{"compound": "wurtzite GaN", "space_group": "P63mc", "system": "Mg on Ga's site, charge 0, spin 1/2, about C1 symmetry, nucleus: N with 4 Ga at 1.94 to 1.96 Å, 3.13 Å from the atom with the most spin, mean of 2 alike", "method": "hybrid DFT (HSE06)", "remark": "may not be the lowest state of this charge; the cell is far too small for this state", "¹⁴N isotropic hyperfine coupling constant [MHz]": 0.50, "nitrogen-14 anisotropic hyperfine parameter (A∥ − a)/2 [MHz]": 1.51, "¹⁴N quadrupole coupling constant e²qQ/h [MHz]": 0.08, "atomic spin population (Voronoi partitioning) [electrons]": 0.027, "PAW-sphere s spin population of the atom [electrons]": 0.001, "integrated p spin density inside the atomic PAW sphere [electrons]": 0.021}
{"compound": "beta-Si3N4", "space_group": "P63/m", "system": "interstitial N, charge -2, spin 1/2, about C1 symmetry, nucleus: N with 3 Si at 1.70 to 1.83 Å, 2.3 Å from the atom with the most spin", "method": "PBEsol on HSE06 geometries", "remark": "this charge is never the stable one", "¹⁴N isotropic hyperfine coupling constant [MHz]": 4.97, "nitrogen-14 anisotropic hyperfine parameter (A∥ − a)/2 [MHz]": 5.43, "¹⁴N quadrupole coupling constant e²qQ/h [MHz]": -1.81, "atomic spin population (Voronoi partitioning) [electrons]": 0.101}
{"compound": "Al1 N1", "system": "vacancy–H complex (V_Al–H_i), charge -1, spin 1/2, about Cs symmetry, nucleus: N with 3 Al at 1.87 Å, with the most spin", "method": "DD-PBE0 on HSE06 geometries", "¹⁴N isotropic hyperfine coupling constant [MHz]": 26.1, "nitrogen-14 anisotropic hyperfine parameter (A∥ − a)/2 [MHz]": 35.5, "¹⁴N quadrupole coupling constant e²qQ/h [MHz]": 5.20, "atomic spin population (Voronoi partitioning) [electrons]": 0.764}
{"compound": "sinoite (Si2N2O)", "system": "N vacancy (VN), charge +2, spin 1/2, about C1 symmetry, nucleus: N with 3 Si at 1.68 to 1.75 Å, 3.21 Å from the atom with the most spin", "method": "r2SCAN on HSE06 geometries", "remark": "this charge is never the stable one; in a test radical the isotropic part was over 25% off the all-electron value", "¹⁴N isotropic hyperfine coupling constant [MHz]": 12.9, "nitrogen-14 anisotropic hyperfine parameter (A∥ − a)/2 [MHz]": 5.25}
{"compound": "BN", "space_group": "F-43m", "system": "O on N's site, charge 0, spin 1/2, about Td symmetry, nucleus: N with 4 B at 1.56 Å, 2.92 Å from the atom with the most spin, mean of 24 alike", "method": "hybrid DFT (HSE06)", "remark": "this charge is never the stable one; may not be the lowest state of this charge; not fully relaxed; the cell is far too small for this state", "¹⁴N isotropic hyperfine coupling constant [MHz]": 1.61, "nitrogen-14 anisotropic hyperfine parameter (A∥ − a)/2 [MHz]": -0.04, "¹⁴N quadrupole coupling constant e²qQ/h [MHz]": 0.05, "atomic spin population (Voronoi partitioning) [electrons]": 0.002, "integrated p spin density inside the atomic PAW sphere [electrons]": -0.001}